Computed values

- Ti2Ge2N in P6_3/mmc: PBEsol shear elastic modulus 75 GPa, Young's modulus 194 GPa
- MgWO4·H2O in P-1: r2SCAN shear elastic modulus 31 GPa, Young's modulus 80 GPa
- Rb2Sr3Si4Te4O24 in R-3: r2SCAN+rVV10 shear elastic modulus 59 GPa, Young's modulus 150 GPa
- rock-salt SrTe: r2SCAN shear elastic modulus 22 GPa, Young's modulus 56 GPa
- CaPtCu4 in P-6m2: r2SCAN shear elastic modulus 48 GPa, Young's modulus 128 GPa
- MgP2 in P4_12_12: r2SCAN shear elastic modulus 25 GPa, Young's modulus 65 GPa
- In2SiS3 in P-1: r2SCAN+rVV10 shear elastic modulus 9 GPa, Young's modulus 23 GPa
- VF5 in P1: r2SCAN+rVV10 shear elastic modulus 2 GPa, Young's modulus 5 GPa
- In7As5Te3 in P3m1: r2SCAN+rVV10 shear elastic modulus 22 GPa, Young's modulus 57 GPa
- ordered K0.25Na0.75Ni2CoO4 in Cmmm: r2SCAN+U+rVV10 shear elastic modulus 112 GPa, Young's modulus 281 GPa
- BaBiO3 in R-3: r2SCAN shear elastic modulus 16 GPa, Young's modulus 43 GPa
- MoOsC in P6_3mc: r2SCAN shear elastic modulus 224 GPa, Young's modulus 558 GPa